Simulation summary

Q: What does scalar-relativistic r²SCAN give for an isolated neutral Sb–Tl atom pair (lowest electronic state found)?
A: The HOMO energy at 2.6 Å is -4.50 eV.